DFT results

## amorphous SiO2 with one OH group per six Si atoms (Si36O75H6 model), reaction Si-OH + HF → Si-F + H2O of one molecule with one Si-OH bond, at one 1.61 Å bond picked as typical, with the attacked Si bonded to 4 O, and the leaving O to 1 H and 1 Si at an angle of 119° to the bond, in the product
r2SCAN+rVV10 results
remark: the glass is a bond-switching model
Bader charge on the attacked Si atom: 3.27 e
Bader charge on the F atom of the molecule: -0.84 e

## AlCl3 precursor or reactant on an unpassivated β-Si3N4(0001) surface, adsorbed as the whole molecule, 0.67 per square nanometre
RPBE-D3//r2SCAN+rVV10 results
remark: not checked against measurements; the surface is metastable, as it has a lower form; at best metastable, as a reacted form is lower in r2SCAN+rVV10
adsorption energy E_ads, with ½ E(Al2Cl6) as the adsorbate reference: -3.06 eV

## dissociation of an isolated WOBr molecule into WO and Br⁻ upon capture of a free electron
PBE0-D3(BJ)//ωB97X-D3(BJ) results
remark: not checked against measurements; a ground state's spin is unsure
0 K thermochemical threshold energy: 0.83 eV

## atomic I adsorbed on Si-terminated C54-TiSi2(111) precovered with 17.6 Ti per nm², supercell area of 1.36 nm²
rev-vdW-DF2 results
remark: the program warned about an electronic state
d(I_ads–Ti_surf), shortest: 2.87 Å

## gas-phase reaction In(NMe2)2 → In(NMe2) + NMe2
ωB97M(2)//PBE0-D3(BJ) results
remark: not checked against measurements
reaction enthalpy for bond cleavage at 298 K: 63.5 kJ/mol

## a Si dangling bond (backed by three Si) near the interface of SiO2 on Si(001) (model 3), 0.9 Å into the Si from interface 2, Fermi level at the VBM of Si, against H2 molecules
HSE06 results
remark: one site in one model; not checked against measurements
E^f (q = +1), H-passivated site as reference: 1.22 eV
E^f (q = 0), H-passivated site as reference: 1.10 eV
E^f (q = -1), H-passivated site as reference: 2.04 eV

## amorphous In-Ga-Zn-O (In:Ga:Zn = 4:2:3), In atom (bonded to 5 O; 3.57 Å from the defect) at an O vacancy holding two H (charge +2; as one H on metal and a hydroxyl; the missing O was bonded to 2 In and 2 Ga; nearest metals Ga at 1.8 Å, Ga at 2.2 Å, In at 2.4 Å, In at 2.5 Å and Zn at 3.5 Å)
LAK on r2SCAN geometries results
remark: such values missed their lab check, which had only other elements; a learned potential made the glass
nuclear quadrupole interaction constant C_Q(¹¹⁵In): -159 MHz

## 4H-SiC, defect pair of interstitial hydrogen and a nitrogen-for-carbon substitution, at a cubic (k) C lattice site, total spin moment 1 μB in the +1 charge state and 0 μB in the 0 charge state
HISS + one-dimensional multiphonon theory with HSE06 coupling results
remark: one charge is never the lowest (negative U); other routes probably dominate; such values missed their lab check badly, and real capture can be far faster
electron capture cross section by direct multiphonon emission at room temperature for the defect in charge state +1: 2.5e-21 cm²